formula, symmetry, case, lab value, functional, remark, result
ZnMn2C, P63/mmc, "N-on-C substitution, 25% N", -, DFT (PBEsol), -, cell length a 2.806 Å; c lattice constant 12.46 Å; mean dopant–neighbour distance over the 6 closest atoms 1.924 Å; relative change in volume per atom -0.388 %
In2CuAgS4, I-42m, -, -, PET-OMat-S (machine-learned potential), without LO-TO splitting, highest optical phonon frequency at Γ 305 cm-1
W3NbTe8, -, 2D sheet, -, r2SCAN meta-GGA, -, "near-Fermi-level density of states (DOS, window half-width ≈ 0.4 eV) 0.323 states/eV per atom"
vysotskite (palladium sulfide), -, "Cl-on-S substitution, 1 in 16", "PdS (P42/m): band gap = 1.6 eV (approximate, n-type)", HSE06 hybrid DFT, -, calculated widest gap in the density of states around E_F 0.690 eV; calculated E_LUMO − E_HOMO 0.000 eV
AlCo2Ti, Imm2, "(100)-oriented surface, 9.2 Å film", -, r2SCAN meta-GGA, "doubtful: a missing or small moment may come from starting with too little spin, or none", "near-Fermi-level density of states (DOS, window half-width ≈ 0.2 eV) 0.935 states/eV per atom"
InAgAu2Y3Mg2, Amm2, "(110)-oriented surface, 5.8 Å film", -, r2SCAN meta-GGA, -, "near-Fermi-level density of states (DOS, window half-width ≈ 0.2 eV) 0.800 states/eV per atom"
Zn2Ni5As, I4/mmm, "(100)-oriented surface, 3.6 Å film", -, HSE06 hybrid DFT, doubtful: it includes the strain energy of another functional's geometry, γ_surf 1.6 J/m2
SrCdAsI, R-3m, "sheet, 2 layers", -, rVV10, -, m_e* 0.07 m_e
Ba2SrRuO6, R-3, "F substituting for O, 1 in 18", -, r2SCAN meta-GGA, not the ground state, "near-Fermi-level density of states (DOS, window half-width ≈ 0.4 eV) 0.479 states/eV per atom; degree of spin polarisation around E_F 43.91 %; net spin magnetization integrated over the cell 4.702 μB; maximum local spin moment 1.646 μB"
Zr2Mn2AgLiS8, Imm2, -, -, r2SCAN meta-GGA, not the ground state, E_f -1.3 eV/atom
In2Cu2Sb, C2/m, "(100)-oriented surface, 4.3 Å film", -, DFT (PBEsol), -, electron work function 4.5 eV
cubic trivanadium silicide, -, "Cr-on-vanadium substitution, 8.33% Cr", -, r2SCAN+rVV10, "doubtful: the cells may differ in a second way, such as a distortion that only some of them made, so their differences needn't come from the stated change", "near-Fermi-level density of states (DOS, window half-width ≈ 0.4 eV) 1.106 states/eV per atom"